formula & symmetry & case & method & remark & E_surf [J/m²] \\
\hline
NbNiB(131) surface & Cmcm & treated as non-magnetic & r²SCAN & - & 2.86 \\
Zr4BN(001) surface & Imma & - & PBEsol & - & 1.89 \\
NbO(AsO4) & P4/n & (001) surface & r²SCAN & - & 0.40 \\
ScCl2(0001) surface & P63/mmc & - & r²SCAN+D4 & - & 0.09 \\
Ag13Ta12N11(0001) surface & P-6m2 & - & r²SCAN & - & 0.91 \\
Mg2Sn3Se7S(100) surface & P213 & - & r²SCAN+rVV10 & - & 0.33 \\
Au2HfAl(311) surface & Fm-3m & - & PBEsol & - & 1.51 \\
Cu3As(10-10) surface & P63cm & - & r²SCAN+rVV10 & perhaps lowered by a distortion & 0.94 \\
Ba4As2Te & I-42d & (211) surface & r²SCAN & perhaps lowered by a distortion & 0.52 \\
Pr2PdSn6(041) surface & Cmmm & - & r²SCAN & - & 0.81 \\
CaThSi2(001) surface & C2/c & - & r²SCAN & - & 0.86 \\
CaIrZn(021) surface & Cmcm & - & r²SCAN & - & 1.18 \\